O vacancy near the o-HfO2(100)/a-Al2O3 interface, 0.1 Å into the orthorhombic HfO2 from interface 2, at a site bonded to 1 Al + 2 Hf / DFT-r2SCAN (remark: one site in one model; shallow levels aren't counted; includes a wider rearrangement of the stack) / lowest-formation-energy charge state at the VBM of orthorhombic HfO2 2 e / lowest-formation-energy charge state at the CBM of orthorhombic HfO2 -2 e